PBEsol predicts that the B1 calcium monoselenide (001) surface (14.7 Å thick film) has a surface energy σ of 0.43 J m-2. WC predicts that Sn6Ge3PbSi2 (C2) has a density of states within about 0.4 eV of the Fermi energy of 0.100 states/eV per atom. PBE+D3(BJ) predicts that an isolated sheet of Ta2PdS6 (C2/m) (1L) has a formation energy from the elements of -0.86 eV/atom. PBE gives Ca2PtZn (Amm2) an atomic volume of 24.9 Å3/atom. PBE gives CdInGaSe4 (I-4) an atomic volume of 28.4 Å3/atom. PBE predicts that a (001) film of PtAl (about 10 Å thick, with Si for the outermost Al) has a ⟨dNN⟩ of 2.535 Å, a vertical distance between the top and bottom atoms of 7.989 Å and a minimum distance d_min from a substitution site to any atom in the rest of the slab of 2.508 Å. PBEsol+D3(BJ) gives an isolated sheet of 2H-stannic sulfide (P-3m1) (4 ML) a harmonic average of the effective mass of holes over crystal directions of 1.376 m0. r2SCAN gives Ga substituting for Pt (site 2 of 3) in IrPt3Si4 (Pm) (16.7% Ga) an a of 5.523 Å, a lattice parameter b of 3.637 Å, a c-axis lattice parameter of 5.971 Å, a mean dopant–neighbour distance over the 10 closest atoms of 2.699 Å and a relative change in mean atomic volume of 1.265 %. WC predicts that HfVO4 (Pc) has a density of states within about 0.4 eV of the Fermi energy of 0.357 states/eV per atom, a spin polarization near EF of 99.00 % and a largest local magnetic moment (spin contribution) of 0.992 μ_B. PBE+D3(BJ) predicts that a sheet of InSb (P4/nmm) (3 layers) has a cleaving energy of 0.89 J m-2. PBE predicts that the (11-20) surface of HgInAlO4 (R3m) (5.0 Å film) has a conduction band minimum below the vacuum level of 5.04 eV. LDA gives the Zr3CN2 (10-10) surface (P-3m1) (8.5 Å thick film) a WF of 3.91 eV. rev-vdW-DF2 predicts that an isolated sheet of ordered GaTe0.5S0.5 (R3m) (1L) has a formation energy from the elements of -0.41 eV/atom. SevenNet-l3i5 (machine-learned potential) gives YLuSiGeO7 (P1) a bulk elastic modulus of 133 GPa. PBEsol gives Lu replacing La (Lu_{La}) in LaPd2In (P6_3/mmc) (on 1 of 8 sublattice sites) a substitution energy of 0.04 eV. PBEsol gives Al replacing Ti (Al_{Ti}) in titanium(IV) oxide (P6_222) (on 1 of 9 sublattice sites) a net spin magnetic moment per cell of 1 μ_B and a largest local magnetic moment (spin contribution) of 0.137 μ_B. LDA gives a neutral Mg-on-Zn antisite (Mg_{Zn}) in ordered Mg0.5Zn0.5Se (R-3m) (28-site supercell) a computed maximum bandgap in the neighbourhood of the Fermi energy of 0.555 eV and a computed gap between the highest occupied and lowest unoccupied levels of 0.555 eV. HSE06 gives VFeBr6 (R3) (remark: not the ground state) a computed band gap of 0.00 eV. LDA gives the MgSnCS (11-20) surface (R3m) (5.7 Å thick film) a computed band gap of 0.19 eV. PBE gives Pb replacing Na (Pb_{Na}) in NaPd3O4 (Pm-3n) (on 1 of 4 sublattice sites) an a of 5.790 Å and a relative change in mean atomic volume of 3.291 %. r2SCAN predicts that a neutral Cu-on-Th antisite in Th2Cu (I4/mcm) (24-atom cell, Th-rich) has an energy of formation of 1.90 eV. PBE predicts that the Cd2Hg2S3Se (11-20) surface (P3m1) (8.5 Å thick film) has a ⟨dNN⟩ of 2.529 Å, a slab thickness between the outermost nuclei of 7.005 Å and a smallest interatomic separation of 2.475 Å. r²SCAN+D3(BJ)+SOC gives the epsilon-Ag3Sn (100) surface (Pmmn) (7.3 Å thick film) a WF of 4.40 eV. SevenNet-0 (machine-learned potential) predicts that CoCuSi4 (R-3m) (remark: doubtful: it relaxed to a cell whose proportions differ from the given one's by over 8%) has a formation energy from the elements of -0.22 eV/atom. LAK gives the zinc blende aluminium arsenide (110) surface (F-43m) (4.1 Å thick film) (remark: doubtful: it includes the strain energy of another functional's geometry) a surface energy σ of 0.70 J m-2. PET-OMAD-S (machine-learned potential) gives ordered ZrAs1.5P0.5 (Pm) a bulk elastic modulus of 117 GPa. r²SCAN+D3(BJ) predicts that an isolated sheet of WMoSe2Te2 (Pmn2_1) (3 ML) (remark: doubtful) has a WF of 4.49 eV. PBEsol predicts that the Ni2Cu3 (10-11) surface (R-3m) (4.3 Å thick film) has a computed band gap of 0.00 eV. PBE predicts that the Ti3CN2 (10-10) surface (P-3m1) (10.4 Å thick film) (remark: doubtful: it includes the strain energy of another functional's geometry) has a surface energy σ of 3.03 J m-2. r2SCAN predicts that ordered CaSn0.5Ge0.5 (Amm2) has an a of 4.188 Å, a lattice parameter b of 4.715 Å, a c-axis lattice parameter of 11.18 Å, a mass density of 4.086 g/cm³, a ⟨dNN⟩ of 2.956 Å and a smallest interatomic separation of 2.757 Å. rev-vdW-DF2 gives a neutral vacant Hf site (Va_{Hf}) (6-fold site) in Hf2S2SeTe (P3m1) (24-atom simulation cell, with respect to the elemental phases) (remark: doubtful: it includes the strain energy of another functional's geometry) an energy of formation of 6.47 eV. PBEsol predicts that the (100) surface of YSc2InN4 (I-4m2) (4.6 Å film) has a surface energy σ of 1.00 J m-2.